Calculated properties

Within rev-vdW-DF2, Mo(CH₂CHCHCH₂)₃* on O-precovered Mo(110), 9.1 O nm⁻² (periodic surface cell of 1.75 square nanometres) (remark: this method missed its lab check on clean surfaces) is found to have an Ead (negative = bound) of -2.60 eV.

CH₃CH(CH₃)OH(ads) on Ir(111) precovered with cyclopentadienyl (Cp) groups at 1.9 per nm² (periodic surface cell of 1.61 square nanometres) was studied in r2SCAN+rVV10//rev-vdW-DF2 (remark: the same calculation in rev-vdW-DF2 missed its lab check on clean surfaces; the layer has a lower arrangement that the search missed), where its Ead (negative = bound) equals -0.87 eV.

HCOOH/Rh(111) (methylcyclopentadienyl precoverage 1.9 nm⁻²) (periodic surface cell of 1.57 square nanometres) was studied in RPBE//rev-vdW-DF2 (remark: the same calculation in rev-vdW-DF2 missed its lab check on clean surfaces), where its Ead (negative = bound) equals 0.18 eV.

HCOOH* on dmbd-precovered Ru(101̄5) (1.2 dmbd/nm²) (1.69 nm² cell, dmbd: 2,3-dimethylbutadiene) was studied in rev-vdW-DF2 (remark: this method missed its lab check on clean surfaces; an adsorbed state may be short-lived), where its Ead (negative = bound) equals -1.33 eV.